Simulation summary

Task: estimate the GGA-PBEsol result for Hf3N2O3 (Cmcm) (uniaxial [100] strain of -0.75%).
Answer: conduction-band effective mass 0.86 mₑ